Computed values

- InGa3AsSb3 [R3m], neutral Ga-on-In antisite, 32-atom cell: DFT (r2SCAN) mean outward shift of the defect site's first shell of neighbours -0.118 Å, largest shift of a host atom 0.151 Å
- rhombohedral Sc<sub>4</sub>Ag<sub>2</sub>ZnAl [R-3m, no. 166], neutral vacancy on the silver sublattice, 32-atom cell: DFT (r2SCAN) mean outward shift of the defect site's first shell of neighbours -0.051 Å, largest shift of a host atom 0.190 Å
- tetragonal AgCu<sub>2</sub>BiF<sub>8</sub> [I-4, no. 82], neutral vacancy on the copper sublattice (site 1 of 2), 24-atom cell: DFT (r2SCAN) mean outward shift of the defect site's first shell of neighbours 0.376 Å, largest shift of a host atom 0.422 Å
- ScCu2Zn10 [P-1], neutral Cu vacancy, 26-atom cell: DFT (r2SCAN) mean outward shift of the defect site's first shell of neighbours -0.058 Å, largest shift of a host atom 0.101 Å